Calculated properties

Na2Cd3Se4 [P-43m] was studied in PET-OMAD-S (machine-learned potential), where its volume equals 28 Å³ per atom.
Within GGA-PBE, the neutral cadmium self-interstitial in MgCdZnO3 [Cm] (36-atom cell) is found to have a largest shift of a host atom of 1.189 Å.
A neutral missing selenium atom (site 1 of 3) in a sheet of Sn2PtS3Se3 (27-atom cell, from the pure elements) was studied in MACE-MPA-0 (machine-learned potential), where its defect formation energy equals 1.3 eV.
Within r²SCAN, ScIn2N3 [Immm] is found to have a volume of 12 Å³ per atom.
A (100) slab of scandium oxide (Sc2O3) [C2/m] (22.6 Å film) was studied in GGA-PBE, where its calculated band gap equals 3.8 eV. Measurements on bulk Sc2O3 (cubic, Ia-3) find a band gap of 6.0 eV.
Within GGA-PBEsol, a (111) slab of fcc gold (14.1 Å film) is found to have a mean distance to the nearest neighbour of 2.882 Å, a distance between the film's outermost nuclei of 11.81 Å and a shortest distance between two atoms of 2.880 Å.
InAlO3 [Cm] was studied in SevenNet-l3i5 (machine-learned potential), where its energy of formation equals -2.2 eV per atom.
Within r²SCAN, a neutral Sb vacancy in InAlNSb [R3m] (28-atom cell) is found to have a mean outward shift of the defect site's first shell of neighbours of -0.450 Å and a largest shift of a host atom of 0.529 Å.